{"compound": "Al3MnNb2", "space_group": "P63/mmc, no. 194", "method": "r²SCAN", "largest site-resolved magnetic moment [μB]": 3.18, "saturation magnetization [T]": 0.00, "magnitude of the spin polarization at the Fermi level [%]": 0.00, "FM stabilisation energy against the most favourable competing order [meV per magnetic atom]": -131}
{"compound": "VTa4Ca4CsO16", "space_group": "P21/c, no. 14", "method": "r²SCAN", "largest site-resolved magnetic moment [μB]": 1.41, "saturation magnetization [T]": 0.00, "FM stabilisation energy against the most favourable competing order [meV per magnetic atom]": -13}
{"compound": "Nb5HfSc6O24", "space_group": "P-1, no. 2", "method": "r²SCAN", "remark": "the magnetic order is undecided", "largest site-resolved magnetic moment [μB]": 0.56, "FM stabilisation energy against the most favourable competing order [meV per magnetic atom]": 0.0}
{"compound": "MoGa8Ag7Te4S12", "space_group": "P1, no. 1", "method": "r2SCANh", "largest site-resolved magnetic moment [μB]": 2.82, "saturation magnetization [T]": 0.00}
{"compound": "CrMn5RhIr5Pd", "space_group": "I4mm", "method": "r²SCAN", "largest site-resolved magnetic moment [μB]": 3.79, "saturation magnetization [T]": 0.00, "magnitude of the spin polarization at the Fermi level [%]": 0.00, "FM stabilisation energy against the most favourable competing order [meV per magnetic atom]": -209}
{"compound": "GaCo3Lu2", "space_group": "R-3m, no. 166", "method": "r²SCAN", "remark": "the magnetic order is undecided", "largest site-resolved magnetic moment [μB]": 1.64, "saturation magnetization [T]": 0.48, "magnitude of the spin polarization at the Fermi level [%]": 30, "FM stabilisation energy against the most favourable competing order [meV per magnetic atom]": 3.3}
{"compound": "2H-TaS2", "method": "r2SCAN+D4", "remark": "the magnetic order is undecided", "largest site-resolved magnetic moment [μB]": 0.32, "saturation magnetization [T]": 0.14, "magnitude of the spin polarization at the Fermi level [%]": 53, "FM stabilisation energy against the most favourable competing order [meV per magnetic atom]": 2}
{"compound": "GaY2Te", "space_group": "Cmcm, no. 63", "method": "r2SCAN+rVV10", "largest site-resolved magnetic moment [μB]": 0.04, "saturation magnetization [T]": 0.02, "magnitude of the spin polarization at the Fermi level [%]": 6}
{"compound": "NbCa2O4", "space_group": "Pbca, no. 61", "method": "r²SCAN", "largest site-resolved magnetic moment [μB]": 0.40, "saturation magnetization [T]": 0.00, "FM stabilisation energy against the most favourable competing order [meV per magnetic atom]": -13}
{"compound": "GaCo3", "space_group": "P63/mmc, no. 194", "method": "r²SCAN", "largest site-resolved magnetic moment [μB]": 1.77, "saturation magnetization [T]": 1.27, "magnitude of the spin polarization at the Fermi level [%]": 73}
{"compound": "ZrVGe", "space_group": "I4/mmm", "method": "r²SCAN", "largest site-resolved magnetic moment [μB]": 1.26, "saturation magnetization [T]": 0.00, "magnitude of the spin polarization at the Fermi level [%]": 0.00, "FM stabilisation energy against the most favourable competing order [meV per magnetic atom]": -48}
{"compound": "V4Cr2N7", "space_group": "P-6m2, no. 187", "method": "r²SCAN", "largest site-resolved magnetic moment [μB]": 0.79, "saturation magnetization [T]": 0.00, "magnitude of the spin polarization at the Fermi level [%]": 0.00, "FM stabilisation energy against the most favourable competing order [meV per magnetic atom]": -23}